{"formula": "OOH(a) → O2(a) + H(a) on the Pt(111) facet", "xc": "harmonic transition-state theory on rev-vdW-DF2", "remark": "this method missed its lab check on barriers", "log10 of the forward rate constant in s⁻¹ at 200 °C": 8.5, "log10 of the forward rate constant in s⁻¹ at 300 °C": 9.2, "log10 of the forward rate constant in s⁻¹ at 400 °C": 9.6, "log10 of the reverse reaction rate per site in s⁻¹ at unit coverages and 300 °C": 8.3}